| Formula | Symmetry | Case | Method | Remark | Result |
|---|---|---|---|---|---|
| La2O3(0001) (hexagonal, hydroxylated, 10.0 OH/nm²) | - | Zr atom (in C6H18N3Zr; bonded to 3 N, and to 3 O of the surface) of the adsorbed product of the step O-H* + Zr(NMe2)4 → O-Zr(NMe2)3* + HNMe2, coverage 0.83 per nm² | r²SCAN on r²SCAN+rVV10 geometries | one of several forms of this termination; the surface is metastable, as it has a lower form; the product may have lower forms; a little less sure, as it converged slowly | Bader atomic charge q(Zr) in the core-hole final state, hole charge counted 2.46 e; core-hole-induced increase in the adsorbate's Bader electron count (overestimates CT) 0.36 |
| HfSSe/HfS2 stack with the upper layer slid 5/12 of the long diagonal away from AbC CaB stacking, HfSSe uppermost in S-Hf-Se order from the bottom | - | sites lettered from the bottom, anions in capitals, strained to a common lattice, AbC AbC is at 1/3 | r²SCAN+rVV10 | not checked against measurements | stacking energy relative to AbC AbC 10.77 meV per unit cell; interlayer distance between facing atomic planes 3.095 angstrom; ΔV (top vacuum − bottom vacuum) -33.2 mV |
| gas-phase dissociative ionization e⁻ + Cr(CO)4(NCMe) → Cr(CO)3(NCMe)⁺ (rearranged) + CO + 2 e⁻ | - | NCMe: acetonitrile | ωB97M-V//ωB97X-D3(BJ) | not checked against measurements; far from the other functionals; a ground state's spin is unsure | thermochemical threshold at 0 K 6.69 eV |
| monoclinic ZrO2 | P21/c | Co on Zr's site, charge -1, spin 2, about C1 symmetry, nucleus: Co with 5 O at 1.89 to 2.30 Å, part of the defect and with the most spin | HSE06 | transition-metal guests' couplings missed their lab check; the orbital term is left out, and may be large | smallest-magnitude principal value of the ⁵⁹Co hyperfine tensor -72.9 MHz; ⁵⁹Co HFC principal value A_ii of intermediate magnitude -198 MHz; cobalt-59 hyperfine interaction tensor eigenvalue of greatest magnitude -223 MHz; core contribution to the ⁵⁹Co Fermi-contact hyperfine constant -208 MHz |